First-principles data

CoSi4 [P3121], Fe substituting for Co, 1 in 6 | N12 | energy of substitution -0.08 eV
ScFe6Ga6 [C2/m], Al substituting for Ga (site 2 of 3), 1 in 12 | r²SCAN+rVV10 (remark: doubtful: it includes the strain energy of another functional's geometry) | energy of substitution -0.17 eV
tetragonal Y2O2BrI [P4mm, #99], Se atom occupying a Br lattice site, 1 of 4 replaced | PBEsol (remark: doubtful: it includes the strain energy of another functional's geometry) | energy of substitution 2.53 eV
monoclinic Sn2PbMgTe4 [P2/m, #10], Sb atom occupying a Pb lattice site, 1 of 4 replaced | PBEsol (remark: doubtful: it includes the strain energy of another functional's geometry) | energy of substitution 0.92 eV
monoclinic ordered GaTe0.5S0.5 [Cm, #8], Hg atom occupying a Ga lattice site (site 1 of 6), 1 of 18 replaced | r²SCAN+rVV10 | energy of substitution 1.62 eV
tetragonal InIr2Zr [I4/mmm, #139], Al atom occupying an In lattice site, 1 of 8 replaced | r²SCAN+SOC (remark: doubtful: it includes the strain energy of another functional's geometry) | energy of substitution -1.08 eV
ScNi4Cd [F-43m], Co substituting for Ni, 1 in 16 | SOGGA | energy of substitution 0.52 eV
Ca2CuO3 [Immm], P substituting for O (next to 2 Cu), 1 in 15 | PBEsol | energy of substitution 5.71 eV
orthorhombic Zn6SSe5 [Pmm2, #25], Te atom occupying a Se lattice site (site 2 of 3), 1 of 10 replaced | PET-OMat-S (machine-learned potential) | energy of substitution 0.64 eV
hexagonal Sn3Co2RuSc3 [P-62m, #189], As atom occupying a Sn lattice site, 1 of 9 replaced | PBEsol | energy of substitution -0.80 eV
rutile GeO2 [P42/mnm], Pb substituting for Ge, 1 in 8 | SOGGA | energy of substitution 3.91 eV
NbS [P-3m1], O substituting for S, 1 in 18 | HSE06 | energy of substitution -0.35 eV